First-principles data

With DFT-PBEsol, we obtain for the (101) surface of HfCuGe2 (P4/nmm) (3.5 Å film) a surface energy of 1.62 J m⁻².

With DFT-r2SCAN, we obtain for a (110)-oriented surface of La<sub>9</sub>Ga<sub>4</sub> (I4/m) (t<sub>film</sub> = 8.6 Å) a surface energy of 0.95 J m⁻².

With DFT (LDA), we obtain for a (110)-oriented surface of MgTaRuIr (F-43m) (t<sub>film</sub> = 19.8 Å) (remark: doubtful: it includes the strain energy of another functional's geometry) a surface energy of 2.77 J m⁻².

With HSE12s+SOC, we obtain for a (100)-oriented surface of Sr<sub>2</sub>HfS<sub>4</sub> (Pbam) (t<sub>film</sub> = 18.2 Å) (remark: doubtful: it includes the strain energy of another functional's geometry) a surface energy of 0.87 J m⁻².

Calculations on a (100)-oriented surface of Pb<sub>4</sub>CdS<sub>5</sub> (Immm) (t<sub>film</sub> = 8.2 Å) with HISS (remark: doubtful: it includes the strain energy of another functional's geometry) yield a surface energy of 0.30 J m⁻².

Calculations on a (10-10)-oriented surface of Y<sub>3</sub>CuAl<sub>5</sub> (P-62m) (t<sub>film</sub> = 12.0 Å) with DFT-PBEsol yield a surface energy of 1.42 J m⁻².

With DFT-HSE06, we obtain for the (001) surface of KFeCl4 (P21/c) (4.9 Å film) a surface energy of 0.04 J m⁻².

Calculations on a (100)-oriented surface of Cd<sub>3</sub>Hg<sub>2</sub>S<sub>3</sub>Se<sub>2</sub> (C2) (t<sub>film</sub> = 4.7 Å) with PET-MAD-S 1.6 (machine-learned potential) yield a surface energy of 0.41 J m⁻².

With MS-PBEl, we obtain for a (110)-oriented surface of MgLaYAg (P4mm) (t<sub>film</sub> = 7.9 Å) (remark: doubtful: it includes the strain energy of another functional's geometry) a surface energy of 0.91 J m⁻².

With DFT-PBEsol, we obtain for a (101)-oriented surface of Y<sub>5</sub>Sc<sub>4</sub>In<sub>4</sub> (I4/m) (t<sub>film</sub> = 4.4 Å) a surface energy of 1.30 J m⁻².

With DFT-r2SCAN, we obtain for the (110) surface of TaCu2Zn3 (P4/mmm) (8.0 Å film) a surface energy of 1.75 J m⁻².

Calculations on a (0001)-oriented surface of NiCu<sub>2</sub> (P-3m1) (t<sub>film</sub> = 12.2 Å) with r²SCAN+rVV10 yield a surface energy of 1.98 J m⁻².

Calculations on a (100)-oriented surface of NiAuSn<sub>3</sub> (P2<sub>1</sub>/c) (t<sub>film</sub> = 13.1 Å) with r²SCAN+rVV10 yield a surface energy of 0.62 J m⁻².

Calculations on a (001)-oriented surface of Ti<sub>5</sub>Ru<sub>6</sub>As (Immm) (t<sub>film</sub> = 6.4 Å) with MACE-MPA-0 (machine-learned potential) yield a surface energy of 2.41 J m⁻².

Calculations on a (110)-oriented surface of CaPb (P4/mmm) (t<sub>film</sub> = 12.6 Å) with r²SCAN+rVV10 (remark: doubtful: it includes the strain energy of another functional's geometry) yield a surface energy of 0.65 J m⁻².

Calculations on a (110)-oriented surface of Ti<sub>3</sub>Cu<sub>2</sub>Ga (P4/mmm) (t<sub>film</sub> = 7.9 Å) with DFT (LDA) (remark: doubtful: it includes the strain energy of another functional's geometry) yield a surface energy of 2.03 J m⁻².

With r²SCAN+SOC, we obtain for a (11-20)-oriented surface of Sr<sub>2</sub>IrZn (R3m) (t<sub>film</sub> = 15.1 Å) (remark: doubtful: it includes the strain energy of another functional's geometry) a surface energy of 0.75 J m⁻².

With DFT-PBEsol, we obtain for a (10-11)-oriented surface of FeCo<sub>2</sub>Ni<sub>2</sub> (R-3m) (t<sub>film</sub> = 8.5 Å) a surface energy of 2.83 J m⁻².

Calculations on a (100)-oriented surface of Ti<sub>2</sub>TaW<sub>2</sub>Mo<sub>4</sub> (C2/m) (t<sub>film</sub> = 6.4 Å) with DFT-HSE06 (remark: doubtful: it includes the strain energy of another functional's geometry) yield a surface energy of 3.30 J m⁻².

Calculations on a (10-10)-oriented surface of ZrTa<sub>2</sub> (P6<sub>3</sub>/mmc) (t<sub>film</sub> = 9.6 Å) with HISS (remark: doubtful: it includes the strain energy of another functional's geometry) yield a surface energy of 2.04 J m⁻².

Calculations on a (110)-oriented surface of CaHe<sub>2</sub>ZrF<sub>6</sub> (Fm-3m) (t<sub>film</sub> = 6.0 Å) with DFT-r2SCAN yield a surface energy of 0.51 J m⁻².

Calculations on a (10-10)-oriented surface of LuIrSn (P-62m) (t<sub>film</sub> = 19.3 Å) with DFT-r2SCAN yield a surface energy of 1.55 J m⁻².

With DFT (LDA), we obtain for a (001)-oriented surface of Sc<sub>2</sub>TaNbGe<sub>2</sub> (P-4m2) (t<sub>film</sub> = 7.4 Å) (remark: doubtful: it includes the strain energy of another functional's geometry) a surface energy of 1.25 J m⁻².

Calculations on the (100) surface of Pd8SnAs2 (P-1) (8.9 Å film) with r²SCAN+D3(BJ)-ATM yield a surface energy of 1.42 J m⁻².